the dissociation of an isolated ScH₂(NH₂) molecule into ScH(NH₂) and H⁻ upon capture of a free electron was studied in ωB97M-V//ωB97X-D3(BJ) (remark: not checked against measurements), where its 0 K thermochemical limit for the reaction equals 2.40 eV.
interstitial H near the interfaces of the Si(001)/SiO₂/HfO₂ stack (0.2 Å into the Si from interface 1, the upper (001) face of Si against SiO2, bonded to 2 Si at charge +1, bonded to 1 Si at charge -1) was studied in HSE06 (remark: one site in one model; this method missed its lab check), where its Fermi contact coupling of 29Si at the atom carrying the most spin, charge state 0 equals -233.9 MHz.